DFT results

When AgCuInTe3 (space group Cm) is calculated with MACE-MPA-0 (machine-learned potential), the lowest optical phonon frequency at Γ (imaginary shown as negative) is 40.66 cm^-1. We ran GGA-PBEsol on Ir7Sn (space group Fm-3m) and found that its lowest optical phonon frequency at Γ (imaginary shown as negative) is 91.53 cm^-1. We ran MACE-MPA-0 (machine-learned potential) on CuO8S2Sc (space group C2/m) (remark: doubtful: it relaxed to a cell whose proportions differ from the given one's by over 8%) and found that its lowest optical phonon frequency at Γ (imaginary shown as negative) is -39.91 cm^-1. We ran GGA-PBEsol on Mo2Ta (space group Fd-3m) and found that its lowest optical phonon frequency at Γ (imaginary shown as negative) is 108.4 cm^-1. We ran SevenNet-0 (machine-learned potential) on B2 MoW (biaxial ε_∥ = +1%, (001) plane) and found that its lowest optical phonon frequency at Γ (imaginary shown as negative) is 96.96 cm^-1. We ran EAM (force field) on W2CoPd4Cu (space group P4/mmm) and found that its lowest optical phonon frequency at Γ (imaginary shown as negative) is 84.63 cm^-1. We ran GGA-PBEsol on Ag3Ni2 (space group I4/mmm) and found that its lowest optical phonon frequency at Γ (imaginary shown as negative) is 85.29 cm^-1. When Co4Fe4MnPt3 (space group Pmmm) is calculated with GGA-PBEsol (remark: doubtful: it relaxed to a cell whose proportions differ from the given one's by over 8%), the lowest optical phonon frequency at Γ (imaginary shown as negative) is 76.53 cm^-1. We ran PET-MAD-S 1.6+D3(BJ) (machine-learned potential) on C2H8FN4O4P (space group Cc) and found that its lowest optical phonon frequency at Γ (imaginary shown as negative) is 31.29 cm^-1. When In4Ni (space group Im-3m) is calculated with PET-OMat-S (machine-learned potential), the lowest optical phonon frequency at Γ (imaginary shown as negative) is -43.81 cm^-1. When C18H14N2O2Se2 (space group P21/c) is calculated with SevenNet-0+D3(BJ) (machine-learned potential), the lowest optical phonon frequency at Γ (imaginary shown as negative) is 24.13 cm^-1. We ran MACE-MPA-0 (machine-learned potential) on As4CdGe2Mn (space group I-4) and found that its lowest optical phonon frequency at Γ (imaginary shown as negative) is 45.07 cm^-1. We ran PET-OMat-S (machine-learned potential) on Al2Fe3 (space group Fdd2) and found that its lowest optical phonon frequency at Γ (imaginary shown as negative) is 56.89 cm^-1. When CoH6NaPb (space group Cm) is calculated with MACE-MPA-0 (machine-learned potential) (remark: doubtful: it relaxed to a cell whose proportions differ from the given one's by over 8%), the lowest optical phonon frequency at Γ (imaginary shown as negative) is 93.47 cm^-1. When C2H6Br5SeTa (space group Cmc21) (under an applied pressure of 2 GPa) is calculated with PET-OMat-S+D3(BJ) (machine-learned potential), the lowest optical phonon frequency at Γ (imaginary shown as negative) is 13.71 cm^-1. We ran SevenNet-l3i5 (machine-learned potential) on MgCu7O8 (space group Cm) (remark: doubtful: it relaxed to a cell whose proportions differ from the given one's by over 8%) and found that its lowest optical phonon frequency at Γ (imaginary shown as negative) is 21.99 cm^-1. We ran rVV10 on Al4CCl6O (space group R3m) and found that its lowest optical phonon frequency at Γ (imaginary shown as negative) is -87.17 cm^-1. We ran MACE-MPA-0 (machine-learned potential) on CaTiN2O8 (space group P-3) and found that its lowest optical phonon frequency at Γ (imaginary shown as negative) is -83.03 cm^-1. We ran GGA-PBEsol on 4H-SZn (+1% uniaxial strain parallel to [0001]) and found that its lowest optical phonon frequency at Γ (imaginary shown as negative) is 49.15 cm^-1, its mean clamped-ion dielectric constant is 6.036, its n_∞ (orientational average) is 2.457 and its birefringence (n_e − n_o) is 0.026. When unstrained SZn (cubic, F-43m) is measured, the refractive index is 2.4 (at 632 nm, 298 K). When unstrained SZn (phase not stated) is measured, the electronic permittivity is 5.2 (optical dielectric constant). When unstrained SZn (wurtzite, P63mc) is measured, the size of the birefringence is 0.004 (single crystal, at 1400 nm). When AlBGa3N5 (space group R3m) is calculated with GGA-PBEsol, the lowest optical phonon frequency at Γ (imaginary shown as negative) is 91.30 cm^-1. When C5H8F4N2O (space group C2/c) (under an applied pressure of 2 GPa) is calculated with r2SCAN+D3(BJ), the lowest optical phonon frequency at Γ (imaginary shown as negative) is 16.30 cm^-1. We ran PET-MAD-S 1.6 (machine-learned potential) on PtSn2Sr (space group Cmcm) and found that its lowest optical phonon frequency at Γ (imaginary shown as negative) is 14.60 cm^-1. We ran SevenNet-l3i5 (machine-learned potential) on AlCuF6Rb (space group P312) and found that its lowest optical phonon frequency at Γ (imaginary shown as negative) is -107.2 cm^-1. We ran GGA-PBEsol on Mg2O3Zn (space group I4/mmm) (biaxial ε_∥ = +1%, (100) plane) and found that its lowest optical phonon frequency at Γ (imaginary shown as negative) is 155.8 cm^-1, its mean clamped-ion dielectric constant is 3.875 and its n_∞ (orientational average) is 1.968.